loss of one I atom from adsorbed Al(CH<sub>2</sub>CHCH<sub>2</sub>)I<sub>2</sub> to the surface, forming Al(CH<sub>2</sub>CHCH<sub>2</sub>)I* and I*, on Al-terminated Ni<sub>2</sub>Al<sub>3</sub>(10-11)
functional: r²SCAN+rVV10//rev-vdW-DF2
remark: this method puts whole depositions too far uphill
reaction energy (each species adsorbed separately): -0.49 eV

a-SiOCN (11 at.% H, Si<sub>40</sub>O<sub>40</sub>N<sub>18</sub>C<sub>10</sub>H<sub>14</sub> supercell), reaction Si-N + H2S → Si-SH + H-N of one molecule with one Si-N bond, at one 1.74 Å bond picked as typical, with the attacked Si bonded to 3 O and 1 N, and the leaving N to 1 H and 2 Si at angles of 107° and 139° to the bond
functional: r²SCAN on r²SCAN+rVV10 geometries
remark: the same calculation in r2SCAN+rVV10 missed its lab check on reaction energies; the glass is a bond-switching model; the attacked bond doesn't fully break
reaction energy (from the free gas and the empty glass, negative if favourable): 1.79 eV

CaMgSi<sub>2</sub>O<sub>6</sub> in the amorphous state, reaction Ca-O + H2 → Ca-H + H-O of one molecule with one Ca-O bond, mean over 3 typical bonds
functional: r²SCAN on r²SCAN+rVV10 geometries
remark: the same calculation in r2SCAN+rVV10 missed its lab check on reaction energies; a learned potential made the glass; the search is unsure in glasses with a metal; many such bonds gave no path; at some sites the attacked bond doesn't fully break; at some sites it includes a lasting rearrangement of the glass
reaction energy (from the free gas and the empty glass, negative if favourable): 2.29 eV

GaN(0001) with 0.75 ML OH and 0.25 ML H<sub>2</sub>O on the uppermost Ga atoms (ML per top Ga), reaction O-H* + ZnEt2 → O-ZnEt* + C2H6 (first ligand exchange), 1.05 nm² cell
functional: ωB97M-V//r²SCAN+rVV10
remark: not checked against measurements; other bonds change too; the polar slab has an unscreened field
reaction energy (from the separated reactants to the separated products): -2.46 eV
reaction energy (from the separated reactants to the adsorbed products, before desorption): -2.71 eV
desorption energy of the gaseous product: 0.25 eV

the reaction Al(N(CH3)2)3I* → Al(N(CH3)2)3* + I* on Al/Cu-terminated η2-CuAl(001) (axes b < c < a)
functional: rev-vdW-DF2
remark: this method puts whole depositions too far uphill
reaction energy (each species adsorbed separately): -0.04 eV

dissociation of adsorbed CH<sub>3</sub>OH into adsorbed CH<sub>3</sub>O and H on Cl-precovered Mo(110) (8.9 Cl atoms per nm²), 1.12 nm² cell
functional: RPBE//rev-vdW-DF2
remark: not checked against measurements; the layer rearranges into a higher form than its reference, and a lower one may exist
reaction energy (each species adsorbed separately): 0.36 eV

amorphous Al<sub>2</sub>O<sub>3</sub> with a surface F coverage of 7.2 nm⁻², etch step HBr(g) → Br (on 1 Al) + H (on 1 O), with the surface's O-Al and O-Al parted (HBr splitting its H-Br bond, starting over Al and O), 1.11 nm² cell
functional: RPBE//r²SCAN+rVV10
remark: not checked against measurements; a surface atom is also pulled from its site; one patch of a glass that a learned potential made; the surface is metastable, as it has a lower form
reaction energy (from the separated reactants to the product): -0.95 eV

clean GaSb(110), reaction Te (adatom) + Sb (top layer) → Te (top layer) + Sb (adatom) (an adatom's exchange into the top layer), 1.58 nm² cell
functional: HSE06-D3(BJ)//r²SCAN+rVV10
remark: not checked against measurements
reaction energy: -0.27 eV

reaction Ti(CH3CH(CH3)O)4* → TiO(CH3CH(CH3)O)3* + CH3CHCH3* on N/Ti-terminated TiN(100)
functional: optB88-vdW//rev-vdW-DF2
remark: this method puts whole depositions too far uphill
reaction energy (each species adsorbed separately): -0.32 eV

dissociation of adsorbed SiCH2CHCH2 into adsorbed CH2CHCH2 and Si on Co/Si-terminated CoSi2(110)
functional: optB88-vdW//rev-vdW-DF2
remark: not checked against measurements
reaction energy (each species adsorbed separately): 0.10 eV

La<sub>2</sub>Si<sub>2</sub>O<sub>7</sub> in the amorphous state, reaction La-O + HCl → La-Cl + H-O of one molecule with one La-O bond, at one 2.51 Å bond picked as typical, with the attacked La bonded to 7 O, and the leaving O to 1 Si and 2 La at angles of 97° and 136° to the bond
functional: rev-vdW-DF2 on r²SCAN+rVV10 geometries
remark: the same calculation in r2SCAN+rVV10 missed its lab check on reaction energies; a learned potential made the glass; other bonds change too; the search is unsure in glasses with a metal; the molecule falls apart with no barrier; the attacked bond doesn't fully break; includes a lasting rearrangement of the glass
reaction energy (from the free gas and the empty glass, negative if favourable): 0.34 eV

CH<sub>2</sub>CH* → CH<sub>2</sub>* + CH* on Al/Ru-terminated RuAl(110)
functional: RPBE//rev-vdW-DF2
remark: not checked against measurements
reaction energy (each species adsorbed separately): -0.11 eV

reaction Ti(CH3CH(CH3)O)4* → Ti(CH3CH(CH2)O)(CH3CH(CH3)O)3* + H* on Si/Ti-terminated C54-TiSi2(131) (axes a < b < c)
functional: RPBE//rev-vdW-DF2
remark: this method puts whole depositions too far uphill
reaction energy (each species adsorbed separately): 0.59 eV

surface-fluorinated monoclinic HfO<sub>2</sub>(-111) (F coverage: 18.3 atoms/nm²), ligand transfer F* + Al(CH3)3 → CH3* + AlF(CH3)2, which hands CH3 to a top Hf atom (originally bonded to 5 F and 3 O; already with 2 CH3 in place of as many F), 1.31 nm² cell
functional: rev-vdW-DF2//r²SCAN+rVV10
remark: not checked against measurements; a surface atom is also pulled from its site; the starting surface has a lower form; the surface is metastable, as it has a lower form
reaction energy (from the separated reactants to the separated products): 0.60 eV
reaction energy (from the separated reactants to the adsorbed products, before desorption): -1.22 eV
desorption energy of the gaseous product: 1.83 eV

the reaction Sc(cyclo[CCHCHCHCH])(Me-amd)(Cp)* → Sc(Me-amd)(Cp)* + cyclo[CCHCHCHCH]* on Sc/Si-terminated ScSi(010) (axes c < a < b), Me-amd: N,N'-dimethylacetamidinate
functional: r²SCAN+rVV10//rev-vdW-DF2
remark: this method puts whole depositions too far uphill; an adsorbate's ring lies on the surface, and has nearly left its metal
reaction energy (each species adsorbed separately): 0.05 eV

reaction SiI* → I* + Si* on Si-terminated HfSi(210) (axes b < c < a)
functional: r²SCAN+rVV10//rev-vdW-DF2
remark: not checked against measurements
reaction energy (each species adsorbed separately): -0.46 eV